Within HSE06 hybrid DFT, the point defect Na_Au in beta-Ti3Au in Pm-3n (1 in 8) is found to have a density of states within about 0.4 eV of the Fermi level of 0.628 states/eV per atom.

SrIr6SiAs3 in P-6m2 was studied in DFT (PBEsol), where its density of states within about 0.4 eV of the Fermi level equals 0.407 states/eV per atom.

The point defect Pd_Ni⁰ in Pd3NiGe4 in Pm (32-atom cell) was studied in r2SCAN meta-GGA, where its density of states within about 0.4 eV of the Fermi level equals 0.279 states/eV per atom.

Within r2SCAN+SOC, a neutral Zr-on-Pt antisite in Zr6PtPd in Pm-3 (32-atom cell) is found to have a density of states within about 0.4 eV of the Fermi level of 1.124 states/eV per atom.

Within HSEsol, the point defect Ir_Pd⁰ (4-fold site) in Ca2IrPd3Ga4 in P-4m2 (30-atom cell) is found to have a density of states within about 0.4 eV of the Fermi level of 0.319 states/eV per atom.

Within r2SCAN meta-GGA, the point defect P_Cu⁰ in LaCu4P3 in P4/mmm (32-atom cell) is found to have a density of states within about 0.4 eV of the Fermi level of 0.292 states/eV per atom.

The point defect C_i⁰ in FeIr2 in C2/c (48-atom cell) was studied in r2SCAN+rVV10, where its density of states within about 0.4 eV of the Fermi level equals 0.947 states/eV per atom, its net spin moment of the cell equals 0.002 μB and its largest spin moment on one atom equals 3.179 μB.

Within MS-PBEl, Hf2Ta2NbC5 in I4/mmm is found to have a density of states within about 0.4 eV of the Fermi level of 0.285 states/eV per atom.